DFT results

| formula | functional | remark | activation barrier from the adsorbed reactant [eV] |
|---|---|---|---|
| dissociation step *CCHCCO → *CCHC + *CO on the (10-11) facet of Ru | rev-vdW-DF2 | this method missed its lab check | 0.39 |
| dissociation step *Mo(CO)2 → *Mo(CO) + *CO on the (321) facet of Mo | r²SCAN+rVV10//rev-vdW-DF2 | the same calculation in rev-vdW-DF2 missed its lab check; the saddle has no imaginary mode on a rigid slab | 0.67 |
| CH3CH2CH2CH3* → CH3CH2CH2CH2* + H* on Rh(111) | RPBE//rev-vdW-DF2 | the reactant is unbound in this method, so this means little | 0.84 |
| CH2OH* → HCHO* + H* on Ir(111) | rev-vdW-DF2 | this method missed its lab check | 0.70 |